Q: What does DD-PBE0 on HSE06 geometries give for Bi on the Ga site in monoclinic gallium oxide (charge +1, spin 1/2, on the Ga site with 6 O at a mean 2.00 Å, about Cs symmetry, nucleus: Ga with 4 O at 1.81 to 1.85 Å, 3.44 Å from the atom with the most spin, mean of 2 alike)?
A: The ⁶⁹Ga nuclear quadrupole coupling eQV_zz/h is -25.7 MHz and the Voronoi atomic spin population ρ is 0.004 electrons.

Q: What does PBEsol on HSE06 geometries give for As on N's site next to Li on Ga's site in wurtzite GaN [P63mc] (charge -1, spin 1/2, about C3v symmetry, nucleus: Ga with 3 N at 1.93 to 1.95 Å and 1 As at 2.30 Å, 2.3 Å from the atom with the most spin, mean of 3 alike)?
A: The ⁶⁹Ga nuclear quadrupole coupling eQV_zz/h is -6.97 MHz and the Voronoi atomic spin population ρ is 0.025 electrons.

Q: What does DD-PBE0 on HSE06 geometries give for an O-site vacancy complexed with an O-site vacancy in monoclinic IGZO (InGaZnO₄) [P2/m, #10] (Ga and Zn ordered in rows, charge +1, spin 1/2, on the O site with 3 In and 1 Zn at a mean 2.12 Å and the O site with 3 In and 1 Zn at a mean 2.12 Å, about C2h symmetry, nucleus: Ga with 5 O at 1.88 to 2.15 Å, 3.62 Å from the atom with the most spin, mean of 4 alike) (remark: this charge is never the stable one)?
A: The ⁶⁹Ga nuclear quadrupole coupling eQV_zz/h is 8.46 MHz and the Voronoi atomic spin population ρ is 0.001 electrons.